Simulation summary

Q: What does rev-vdW-DF2//r2SCAN+rVV10 give for the reaction C3H9Si* + NH3 → C3H11NSi + H* at a full inhibitor layer of (dimethylamino)trimethylsilane (bound by SiMe3(NMe2) + H* → SiC3H9* + C2H7N; 0.7 per nm²) on methylated amorphous SiO2 (a model of SiOCH), with 2.8 Si-CH3 and 1.4 OH per nm² (1.45 nm² cell) (remark: r2SCAN+rVV10 missed its lab check on layers' densities and losses; one patch of a glass that a learned potential made; the slab may have a lower form)?
A: The energy barrier with respect to the adsorbed state is 1.33 eV, the saddle-point energy relative to the isolated reactants is 0.97 eV, the ΔE_r for forming the adsorbed products from the non-interacting reactants is 0.13 eV, the energy of the separated products relative to the separated reactants is 0.96 eV and the energy required to desorb the gaseous product is 0.83 eV.

Task: estimate the DD-PBE0 result for the molecular H2 interstitial defect in amorphous InGaO (In/Ga = 3/1) (mean over sites beside voids) (remark: a learned potential made the glass; not checked against measurements).
Answer: barrier height of the easiest single hop taking H2 to one H on metal and an OH group, charge state 0 0.62 eV and lowest barrier for an elementary H2 migration step at charge 0 0.75 eV

Task: estimate the transition-state theory on optB88-vdW//r2SCAN+rVV10 result for (1-ethyl-1,4-cyclohexadiene)(ethylbenzene)ruthenium adsorbed on β-Si3N4(0001) with 6.0 OH and 6.0 NH per nm² (1.50 nm² cell) (remark: not checked against measurements; the slab has a lower form).
Answer: Arrhenius activation energy for molecular desorption (250 °C) 0.93 eV, log10 of the rate coefficient for molecular desorption in s⁻¹ at 150 °C 7.3, log10 of the rate coefficient for molecular desorption in s⁻¹ at 250 °C 9.4, log10 of the rate coefficient for molecular desorption in s⁻¹ at 350 °C 10.8 and log10 of the rate coefficient for molecular desorption in s⁻¹ at 450 °C 11.8

Task: estimate the HSE06 (relaxed in HSE06) + transition-state theory with r2SCAN prefactors result for V_OH defect (one H inside an O vacancy) in a-In-Ga-Zn-O with In:Ga:Zn = 3:1:2 (per-site values, averaged) (remark: a learned potential made the glass; not checked against measurements; in r2SCAN it would probably ionise first at some sites).
Answer: log10 k_hop(100 °C) in s⁻¹, minimum-E_a H migration between metal cations, defect charge +1 -8.3, log10 k_hop(250 °C) in s⁻¹, minimum-E_a H migration between metal cations, defect charge +1 -2.3 and log10 k_hop(400 °C) in s⁻¹, minimum-E_a H migration between metal cations, defect charge +1 1.0

Task: estimate the transition-state theory on r2SCAN+rVV10 result for the reaction AlMe2(OiPr) → AlC4H10O* + CH3* (AlMe2(OiPr) = isopropoxodimethylaluminium) at a full inhibitor layer of butanethiol (bound by BuSH → C4H9* + S* + ½ H2; 2.7 per nm²) on clean (110) surface of tungsten (surface cell area 1.48 nm², p = 10 Pa) (remark: not checked against measurements; from a constrained structure, not a true saddle; the inhibitors move aside, over an unknown barrier; the product can fall back, so it assumes a further step that takes 1 s; the top may be a constrained point on the way into the layer; with estimated vibrations).
Answer: log₁₀ of the net reaction rate per surface site (s⁻¹) at 150 °C, side reactions ignored -1.1, log₁₀ of the net reaction rate per surface site (s⁻¹) at 250 °C, side reactions ignored -1.4 and log₁₀ of the net reaction rate per surface site (s⁻¹) at 350 °C, side reactions ignored -2.7

Q: What does rev-vdW-DF2 give for cleavage of chlorine from surface-bound SiClI, with SiI and Cl both staying adsorbed, on NiSi2(111) terminated by silicon (remark: this method missed its lab check)?
A: The forward activation barrier from the adsorbed reactant is 0.20 eV.

Task: estimate the HSE06 hybrid DFT result for an N vacancy near the interface of pseudomorphic Al0.25Ga0.75N on GaN(0001) (3.6 Å into the GaN from interface 2, the N face, (000-1), of GaN against Al0.25Ga0.75N, at a site bonded to 4 Ga) (remark: one site in one model; this method missed its lab check).
Answer: thermodynamic charge transition level ε(+1/0) referenced to the Al0.25Ga0.75N valence band maximum 3.26 eV, CTL (+1/0) depth below the Al0.25Ga0.75N CBM 0.46 eV, thermodynamic charge transition level ε(0/-1) referenced to the GaN valence band maximum 3.15 eV, CTL (0/-1) depth below the GaN CBM 0.06 eV, thermodynamic charge transition level ε(0/-1) referenced to the Al0.25Ga0.75N valence band maximum 3.33 eV and CTL (0/-1) depth below the Al0.25Ga0.75N CBM 0.39 eV

Task: estimate the ωB97M-V//ωB97X-D3(BJ) result for gaseous Fe(CO)3(NCMe)⁺ (cation of: (acetonitrile)tricarbonyliron) (remark: a ground state's spin is unsure).
Answer: ground-state spin multiplicity (2S + 1) 4

Q: What does PBE0-D3(BJ) on r2SCAN+rVV10 geometries give for the reaction Si-O + NH3 → Si-NH2 + H-O of one molecule with one Si-O bond in carbon-bridged OSG (SiCOH) with bridging CH2:O = 1:3 (model Si32C16O48H32) (lowest value found among bonds of this type) (remark: barely checked against measurements; the glass is a bond-switching model; probably about 0.2 eV too low, to judge by coupled cluster on molecules)?
A: The E_TS (vs. free gas + empty glass) is 1.15 eV.

Task: estimate the r2SCAN+rVV10//rev-vdW-DF2 result for cleavage of iodine from surface-bound SiI3CH3, with SiI2CH3 and I both staying adsorbed, on NbSi2(10-12) terminated by silicon (remark: the same calculation in rev-vdW-DF2 missed its lab check).
Answer: transition-state energy referenced to the vapour-phase reactant -0.52 eV

Task: estimate the HSE06 ΔSCF on r2SCAN geometries result for a Ga atom (neighbours O at 1.79, 1.84 and 1.85 Å; H at 1.60 Å; nearest metal Ga at 2.98 Å; 1.6 Å from the defect) at an O vacancy holding one H (charge +1; as H on metal; the missing O was bonded to 2 In and 1 Ga; nearest metals Ga at 1.7 Å, In at 2.1 Å, In at 2.8 Å, Ga at 3.1 Å and Ga at 3.2 Å) in amorphous oxide of In and Ga in the atomic ratio 1:1 (remark: not checked against measurements; a learned potential made the glass; without the cell's charged background, about 0.2 eV higher per unit of positive charge).
Answer: Ga 2p binding energy relative to the average for gallium in the defect-free film 0.30 eV

Task: estimate the HSE06 + transition-state theory with a kT/h prefactor result for an O vacancy near the interface of HfO2/SiO2 on Si0.75Ge0.25(001) strained to Si (2.6 Å into the amorphous SiO2 from interface 1, the upper (001) face of Si0.75Ge0.25 against SiO2, total charge +1, reaction: among the atoms of Si-H-Si, a step that breaks Si-H and forms O-H) (remark: one path at one site in one model; a more direct path may be much lower; not checked against measurements).
Answer: log10 of the forward rate constant (s⁻¹) from the ZPE-corrected barrier at 125 °C -18.4, log10 of the forward rate constant (s⁻¹) from the ZPE-corrected barrier at 400 °C -5.4, base-10 logarithm of the reverse rate constant (s⁻¹) including zero-point energy at 125 °C -2.9 and base-10 logarithm of the reverse rate constant (s⁻¹) including zero-point energy at 400 °C 3.8

Task: estimate the B2GP-PLYP-D3(BJ)//ωB97X-D3(BJ) result for the gas-phase ion-pair formation e⁻ + ZrCl3(NEt2) → ZrCl2(NEt2)⁺ (rearranged) + Cl⁻ + e⁻ (remark: not checked against measurements).
Answer: thermochemical threshold at 0 K 8.00 eV

Task: estimate the r2SCAN+rVV10 result for one CH4 molecule in H12Si108 model of a-Si:H with 10% H (at one cell's bottleneck, in a ring of 9 Si atoms, centred 1.64 Å from the nearest atom of the undisturbed glass, closest contact H to H 1.96 Å, at the transition state) (remark: a learned potential made the glass; bonds of the glass change; a lower path may be missing).
Answer: net Bader charge on the molecule -0.11 e, internuclear distance of the longest bond in the molecule 1.087 Å, largest single-atom displacement of the glass network 1.82 Å and ΔE_strain of the amorphous host 4.15 eV

Q: What does r2SCAN + SOC give for tetragonal Zr2Al [I4/mcm] (r2SCAN-relaxed structure)?
A: The Fermi velocity averaged over the Fermi surface is 3.70 ×10⁵ m/s.

Task: estimate the DFT (PBEsol) result for the band of the antisymmetric Si-H stretch of SiH2 bonded to Cl and Ge (one mode per cell) at the reacting site after the step SiH2Cl2(g) → SiH2Cl* + Cl* (at two bonded surface atoms (bare Ge and bare Ge)) on Si(110) covered with hydrogen except at the reacting site (cell area 1.3 nm²) (remark: not checked against measurements; the product may have lower forms; rough, from few k-points).
Answer: in-plane infrared intensity I_x + I_y per cell 180 km/mol